DFT results

* C7H5As (Pc): r²SCAN+rVV10 calculated bandgap energy 2.33 eV
* Cu2CdGeS3Se (Cm): SCAN+rVV10 directionally averaged hole effective mass (harmonic mean) 0.317 mₑ
* MgHf4N5 (I4/m): PBEsol cell volume per atom 11.1 Å³/atom
* rock-salt SrS (Fm-3m): PBEsol directionally averaged hole effective mass (harmonic mean) 0.506 mₑ
* GeSi2C2Sn (I-4m2): PBEsol density of states N(E) averaged over approximately EF ± 0.2 eV 0.185 states/eV per atom
* RbBr (R3m), using the RbCl cell parameters: HSE06 me* 0.36 mₑ
* Ca2Ni4AgSb3 (P-4m2): r2SCAN cell parameter a 4.335 angstrom, unit cell dimension c 10.14 angstrom, ρ_calc 6.865 g/cm^3, ⟨dNN⟩ 2.649 angstrom
* WIr2Ga (P4/mmm): r2SCAN c13 214.3 GPa, c33 374.0 GPa, c44 140.1 GPa, ν_VRH 0.296, polycrystalline P-wave velocity 5.083 km/s, transverse acoustic velocity vT in polycrystalline form 2.738 km/s
* cubic Laves phase ZrCo2, under biaxial strain of +1.5% in the (001) plane: MACE-MPA-0 (machine-learned potential) (remark: without LO-TO splitting) highest-frequency Γ mode without LO–TO splitting 272 1/cm
* O1-NiO2 (P-3m1): rev-vdW-DF2 (remark: doubtful: it relaxed to a cell whose proportions differ from the given one's by over 8%) calculated bandgap energy 0.72 eV
* InTe2 (C2/m): WC formation energy per atom -0.19 eV atom⁻¹
* Co8Pt (I4/mmm): HSE06 (remark: doubtful: the cells may differ in a second way, such as a distortion that only some of them made, so their differences needn't come from the stated change) density of states N(E) averaged over approximately EF ± 0.2 eV 0.226 states/eV per atom, degree of spin polarisation around EF -25.15 %, largest atomic spin magnetic moment 2.203 μB
* HfCrAl6 (P4/mmm), spin spiral with a rotation angle of 120°: PBEsol cell parameter a 3.837 angstrom, unit cell dimension c 8.413 angstrom, ρ_calc 5.261 g/cm^3, ⟨dNN⟩ 2.712 angstrom
* Ta2Cr2AlC3 (P6_3/mmc), +1% equibiaxial strain in (0001), other strain components zero: PBEsol+DMFT highest long-lived on-site d-electron moment in the paramagnetic (PM) phase 0.679 μB, largest instantaneous d-shell magnetic moment 2.047 μB, m*/m_band 1.652
* Ca4Sb2S (I4/mmm): r²SCAN+SOC me* 0.32 mₑ
* CTe2 (Pnma): PET-OMat-S+D3(BJ) (machine-learned potential) cell volume per atom 31.9 Å³/atom